Simulation summary

At the r2SCAN meta-GGA level, Y3IrSn (Cmcm, No. 63) shows a mean interband ε2 from 800 to 2500 nm of 28.
According to r2SCAN meta-GGA, Ca5Mg4Zn (P4/mmm, No. 123) has a mean interband ε2 from 800 to 2500 nm of 8.5.
At the r2SCAN meta-GGA level, Ca3CuIn3Ge2 (P-62m) shows a mean interband ε2 from 800 to 2500 nm of 27.
At the r2SCAN meta-GGA level, silver antimony selenide (AgSbSe2) (I41/amd, No. 141) shows a mean interband ε2 from 800 to 2500 nm of 41.
According to r2SCAN meta-GGA, Ba2Pt6GaGe (R-3m, No. 166) has a mean interband ε2 from 800 to 2500 nm of 26.
According to r2SCAN meta-GGA, Zr4IrCu (P4/mmm, No. 123) has a mean interband ε2 from 800 to 2500 nm of 49.
At the r2SCAN meta-GGA level, Pd6Ag5Bi (Immm, No. 71) shows a mean interband ε2 from 800 to 2500 nm of 40.
According to r2SCAN meta-GGA, Zr3Co3Ga (Cmcm, No. 63) has a mean interband ε2 from 800 to 2500 nm of 46.
At the r2SCAN meta-GGA level, Sc6GeTe2Se3 (C2/m) shows a mean interband ε2 from 800 to 2500 nm of 16.
At the r2SCAN meta-GGA level, Ba2Zn2In (C2/m, No. 12) shows a mean interband ε2 from 800 to 2500 nm of 29.
At the r2SCAN meta-GGA level, Ba2GeSi (Amm2, No. 38) shows a mean interband ε2 from 800 to 2500 nm of 8.7.
At the r2SCAN meta-GGA level, TiNbSn2Sb2 (P4mm) shows a mean interband ε2 from 800 to 2500 nm of 19.